{"formula": "Mn2Ir6B", "sg": "Fm-3m, No. 225", "xc": "r2SCAN", "nearest neighbours (Ir–B) [Å]": 2.05, "nearest neighbours (Mn–Ir) [Å]": 2.79}